Computed values

crystal & system & functional & remark & effective two-electron correlation energy (U_eff) [eV] \\
\hline
N occupying the oxygen site in underdense a-InGaZnO$_4$ (ρ = 5.24 g cm⁻³) & at an O site with original bond lengths of 1.86 and 1.89 Å (Zn–O) and 2.05 Å (In–O) & HSE06 (relaxed in HSE06) & a learned potential made the glass; not checked against measurements, and a related check on crystals missed; one site in one model & 0.78 \\